Calculated properties

Calculations on C2H2 on C/Ir(111) at an C precoverage of 3.9 atoms/nm² (1.03 nm² cell) with rev-vdW-DF2 (remark: the search may have missed a lower arrangement of the layer) yield a closest C(ads)–Ir(surf) contact of 2.03 Å, a d_C–H of the adsorbed species of 1.09 Å and a length of the C–C bond in the adsorbed state of 1.40 Å.